Computed values

## NbCl4F (P-1)
r2SCAN+rVV10 results
Nb 4d electron count per atom (filled states): 2.8
barycentre of the filled part of the Nb 4d band referenced to the valence band edge Ev: -2.86 eV
Cl 3p electron count per atom (filled states): 5.2
barycentre of the filled part of the Cl 3p band referenced to the valence band edge Ev: -1.39 eV
F 2p electron count per atom (filled states): 5.5
barycentre of the filled part of the F 2p band referenced to the valence band edge Ev: -4.34 eV

## VSrF4 (C2/c)
r2SCAN+U results
V 3d electron count per atom (filled states): 3.4
barycentre of the filled part of the V 3d band referenced to the valence band edge Ev: -0.80 eV
F 2p electron count per atom (filled states): 5.7
barycentre of the filled part of the F 2p band referenced to the valence band edge Ev: -6.00 eV

## CuNiNb6 (I4/mmm)
r²SCAN results
Nb 4d electron count per atom (filled states): 4.3
band center ε_4d − EF of occupied Nb states: -2.00 eV
Ni 3d electron count per atom (filled states): 8.7
band center ε_3d − EF of occupied Ni states: -2.09 eV
Cu 3d electron count per atom (filled states): 9.6
band center ε_3d − EF of occupied Cu states: -3.46 eV

## Al5Pt6Mg (C2/m)
r²SCAN results
Pt 5d electron count per atom (filled states): 9.1
band center ε_5d − EF of occupied Pt states: -4.36 eV
Al 3p electron count per atom (filled states): 2.3
band center ε_3p − EF of occupied Al states: -5.08 eV

## C8H3Br2NO2 (P-1)
r2SCAN+rVV10 results
N 2p electron count per atom (filled states): 3.9
barycentre of the filled part of the N 2p band referenced to the valence band edge Ev: -5.83 eV
Br 4p electron count per atom (filled states): 5.0
barycentre of the filled part of the Br 4p band referenced to the valence band edge Ev: -2.11 eV

## Al5Rh6Hf (Cmmm)
r²SCAN results
Hf 5d electron count per atom (filled states): 2.9
band center ε_5d − EF of occupied Hf states: -4.03 eV
Rh 4d electron count per atom (filled states): 8.5
band center ε_4d − EF of occupied Rh states: -3.50 eV
Al 3p electron count per atom (filled states): 2.1
band center ε_3p − EF of occupied Al states: -4.56 eV

## AgIrF7 (Pnma)
r²SCAN results
Ag 4d electron count per atom (filled states): 9.4
barycentre of the filled part of the Ag 4d band referenced to the valence band edge Ev: -2.28 eV
Ir 5d electron count per atom (filled states): 6.0
barycentre of the filled part of the Ir 5d band referenced to the valence band edge Ev: -4.95 eV
F 2p electron count per atom (filled states): 5.5
barycentre of the filled part of the F 2p band referenced to the valence band edge Ev: -4.16 eV

## Cs5S2F (C2/c)
r2SCAN+rVV10 results
Cs 5p electron count per atom (filled states): 5.9
barycentre of the filled part of the Cs 5p band referenced to the valence band edge Ev: -8.38 eV
S 3p electron count per atom (filled states): 5.4
barycentre of the filled part of the S 3p band referenced to the valence band edge Ev: -0.31 eV
F 2p electron count per atom (filled states): 5.9
barycentre of the filled part of the F 2p band referenced to the valence band edge Ev: -3.54 eV

## Ca4SeS3 (P2/c)
r²SCAN results
Se 4p electron count per atom (filled states): 5.4
barycentre of the filled part of the Se 4p band referenced to the valence band edge Ev: -1.28 eV
S 3p electron count per atom (filled states): 5.4
barycentre of the filled part of the S 3p band referenced to the valence band edge Ev: -1.57 eV

## MoPaRb2O6 (I4/mmm)
r²SCAN results
Mo 4d electron count per atom (filled states): 3.5
barycentre of the filled part of the Mo 4d band referenced to the valence band edge Ev: -4.80 eV
O 2p electron count per atom (filled states): 4.8
barycentre of the filled part of the O 2p band referenced to the valence band edge Ev: -3.86 eV

## AlZn2Mg4 (R-3m)
r²SCAN results
Zn 3d electron count per atom (filled states): 10
band center ε_3d − EF of occupied Zn states: -7.68 eV
Al 3p electron count per atom (filled states): 3.6
band center ε_3p − EF of occupied Al states: -3.13 eV

## Si2H6S (Pbcn)
r2SCAN+rVV10 results
Si 3p electron count per atom (filled states): 2.4
barycentre of the filled part of the Si 3p band referenced to the valence band edge Ev: -2.90 eV
H 1s electron count per atom (filled states): 1.1
barycentre of the filled part of the H 1s band referenced to the valence band edge Ev: -3.38 eV
S 3p electron count per atom (filled states): 4.6
barycentre of the filled part of the S 3p band referenced to the valence band edge Ev: -1.65 eV

## Au5Er2F21 (P-1)
r²SCAN results
Er 5d electron count per atom (filled states): 0.9
barycentre of the filled part of the Er 5d band referenced to the valence band edge Ev: -3.89 eV
Au 5d electron count per atom (filled states): 8.6
barycentre of the filled part of the Au 5d band referenced to the valence band edge Ev: -2.74 eV
F 2p electron count per atom (filled states): 5.5
barycentre of the filled part of the F 2p band referenced to the valence band edge Ev: -2.88 eV

## Ti4AlC2Bi (P-6m2)
r²SCAN results
Ti 3d electron count per atom (filled states): 2.8
band center ε_3d − EF of occupied Ti states: -2.49 eV
Al 3p electron count per atom (filled states): 2.3
band center ε_3p − EF of occupied Al states: -2.43 eV
C 2p electron count per atom (filled states): 3.4
band center ε_2p − EF of occupied C states: -3.68 eV

## IrNbCa (P4/nmm)
r²SCAN results
Nb 4d electron count per atom (filled states): 4.4
band center ε_4d − EF of occupied Nb states: -2.74 eV
Ir 5d electron count per atom (filled states): 8.0
band center ε_5d − EF of occupied Ir states: -3.30 eV

## Ca6AgIn (I4/mmm)
r²SCAN results
Ag 4d electron count per atom (filled states): 9.9
band center ε_4d − EF of occupied Ag states: -4.69 eV
In 5s electron count per atom (filled states): 1.7
band center ε_5s − EF of occupied In states: -5.27 eV
In 5p electron count per atom (filled states): 3.6
band center ε_5p − EF of occupied In states: -1.26 eV

## GaPd3Mg3 (R-3m)
r²SCAN results
Pd 4d electron count per atom (filled states): 9.6
band center ε_4d − EF of occupied Pd states: -3.63 eV
Ga 4s electron count per atom (filled states): 1.3
band center ε_4s − EF of occupied Ga states: -6.98 eV
Ga 4p electron count per atom (filled states): 2.7
band center ε_4p − EF of occupied Ga states: -3.20 eV

## Al4Mn3Si2 (C2)
r²SCAN results
Mn 3d electron count per atom (filled states): 6.0
band center ε_3d − EF of occupied Mn states: -1.90 eV
Al 3p electron count per atom (filled states): 2.3
band center ε_3p − EF of occupied Al states: -4.24 eV
Si 3p electron count per atom (filled states): 2.8
band center ε_3p − EF of occupied Si states: -4.38 eV

## K2HfTe3O12 (R-3m)
r²SCAN results
Te 5p electron count per atom (filled states): 1.2
barycentre of the filled part of the Te 5p band referenced to the valence band edge Ev: -5.62 eV
O 2p electron count per atom (filled states): 5.0
barycentre of the filled part of the O 2p band referenced to the valence band edge Ev: -2.25 eV

## InMgRbF6 (Imma)
r²SCAN results
Rb 4p electron count per atom (filled states): 6.0
barycentre of the filled part of the Rb 4p band referenced to the valence band edge Ev: -7.49 eV
In 5s electron count per atom (filled states): 0.4
barycentre of the filled part of the In 5s band referenced to the valence band edge Ev: -4.45 eV
In 5p electron count per atom (filled states): 0.5
barycentre of the filled part of the In 5p band referenced to the valence band edge Ev: -2.72 eV

## La4CO3 (Cmmm)
r²SCAN results
La 5d electron count per atom (filled states): 1.6
band center ε_5d − EF of occupied La states: -2.92 eV
La 4f electron count per atom (filled states): 0.2
band center ε_4f − EF of occupied La states: -2.75 eV
C 2p electron count per atom (filled states): 3.1
band center ε_2p − EF of occupied C states: -1.60 eV

## In2ZnSc2 (Amm2)
r²SCAN results
In 5p electron count per atom (filled states): 2.7
band center ε_5p − EF of occupied In states: -2.68 eV

## YbK2P4O12 (I-4)
r²SCAN results
P 3p electron count per atom (filled states): 0.8
barycentre of the filled part of the P 3p band referenced to the valence band edge Ev: -10.05 eV
O 2p electron count per atom (filled states): 4.6
barycentre of the filled part of the O 2p band referenced to the valence band edge Ev: -8.37 eV

## Zr3GeCN (P-3m1)
r²SCAN results
C 2p electron count per atom (filled states): 3.3
band center ε_2p − EF of occupied C states: -3.16 eV
N 2p electron count per atom (filled states): 4.1
band center ε_2p − EF of occupied N states: -5.22 eV

## Sc6C2Se3S (C2/m)
r²SCAN results
Sc 3d electron count per atom (filled states): 1.8
band center ε_3d − EF of occupied Sc states: -3.44 eV
C 2p electron count per atom (filled states): 3.5
band center ε_2p − EF of occupied C states: -2.61 eV
Se 4p electron count per atom (filled states): 4.8
band center ε_4p − EF of occupied Se states: -4.44 eV

## Sc6Pt5Ga (P2/m)
r²SCAN results
Ga 4p electron count per atom (filled states): 2.7
band center ε_4p − EF of occupied Ga states: -2.76 eV

## PbMnIrO6 (P-31c)
r2SCAN+U results
Pb 6s electron count per atom (filled states): 1.8
barycentre of the filled part of the Pb 6s band referenced to the valence band edge Ev: -5.97 eV
Pb 6p electron count per atom (filled states): 0.8
barycentre of the filled part of the Pb 6p band referenced to the valence band edge Ev: -4.45 eV
Mn 3d electron count per atom (filled states): 4.8
barycentre of the filled part of the Mn 3d band referenced to the valence band edge Ev: -4.83 eV

## Ga3NiCaGe (I4mm)
r²SCAN results
Ge 4s electron count per atom (filled states): 1.5
band center ε_4s − EF of occupied Ge states: -8.34 eV
Ge 4p electron count per atom (filled states): 3.1
band center ε_4p − EF of occupied Ge states: -2.92 eV

## CeCsP2S6 (P2_1/c)
r2SCAN+rVV10 results
S 3p electron count per atom (filled states): 4.6
barycentre of the filled part of the S 3p band referenced to the valence band edge Ev: -3.04 eV

## PtBaGe (P2_13)
r²SCAN results
Ba 5p electron count per atom (filled states): 6.0
band center ε_5p − EF of occupied Ba states: -13.74 eV
Pt 5d electron count per atom (filled states): 9.1
band center ε_5d − EF of occupied Pt states: -3.38 eV
Ge 4s electron count per atom (filled states): 1.6
band center ε_4s − EF of occupied Ge states: -8.61 eV

## GaCo6Fe (P-6m2)
r²SCAN results
Ga 4p electron count per atom (filled states): 2.9
band center ε_4p − EF of occupied Ga states: -4.42 eV

## SrCuSi (P63/mmc)
r²SCAN results
Cu 3d electron count per atom (filled states): 9.7
band center ε_3d − EF of occupied Cu states: -3.03 eV
Si 3p electron count per atom (filled states): 3.8
band center ε_3p − EF of occupied Si states: -1.73 eV